## intermetallic MnPdGa [P6₃/mmc], transition: Curie
PBE force theorem results
paramagnetic Curie temperature θp (force theorem): -112 K

## vanadium molybdenum oxide V₂MoO₆ [C2/m], transition: Curie
PBE force theorem results
paramagnetic Curie temperature θp (force theorem): 483 K

## perovskite KNiF₃ [Pm3̄m], transition: Néel
PBE force theorem results
paramagnetic Curie temperature θp (force theorem): -638 K
force-theorem magnon bandwidth: 238 meV
magnon speed vm (force theorem): 84.2 km s⁻¹
measured: Curie-Weiss temperature -851 K (fit above 650 K)

## lithium vanadium fluoride LiVF₃ [R3c], transition: Curie
PBE force theorem results
paramagnetic Curie temperature θp (force theorem): 17 K
force-theorem magnon bandwidth: 7 meV
magnon stiffness calculated with the force theorem: 5 meV Å²

## NaCr5Se8 [C2/m], transition: Curie
PBE force theorem results
paramagnetic Curie temperature θp (force theorem): 327 K
force-theorem magnon bandwidth: 88 meV
magnon stiffness calculated with the force theorem: 143 meV Å²

## spinel-type Fe₂AlO₄, transition: Curie
PBE force theorem results
paramagnetic Curie temperature θp (force theorem): -91 K

## intermetallic YCo₆ [P4₂/mnm], transition: Curie
PBE force theorem results
paramagnetic Curie temperature θp (force theorem): 1390 K
force-theorem magnon bandwidth: 718 meV
magnon stiffness calculated with the force theorem: 672 meV Å²

## ordered Fe₃Ga₀.₅Al₀.₅ [P4/mmm], transition: Curie
PBE force theorem results
paramagnetic Curie temperature θp (force theorem): 1733 K
force-theorem magnon bandwidth: 539 meV
magnon stiffness calculated with the force theorem: 538 meV Å²

## iron zinc indium hydride Fe₆ZnInH₂ [Fm3̄m], transition: Curie
PBE force theorem results
paramagnetic Curie temperature θp (force theorem): 1368 K
force-theorem magnon bandwidth: 478 meV
magnon stiffness calculated with the force theorem: 459 meV Å²

## iron zinc carbide Fe₇ZnC [I4̄m2], transition: Curie
PBE force theorem results
paramagnetic Curie temperature θp (force theorem): 1526 K
force-theorem magnon bandwidth: 642 meV
magnon stiffness calculated with the force theorem: 369 meV Å²

## rubidium cobalt oxide RbCoO₂ [I4̄2d], transition: Néel
PBE force theorem results
paramagnetic Curie temperature θp (force theorem): -989 K
force-theorem magnon bandwidth: 222 meV
magnon speed vm (force theorem): 70.3 km s⁻¹

## Mn4Ni3CuAs4 [P-43m], transition: Curie
PBE force theorem results
paramagnetic Curie temperature θp (force theorem): 772 K
force-theorem magnon bandwidth: 113 meV
magnon stiffness calculated with the force theorem: 331 meV Å²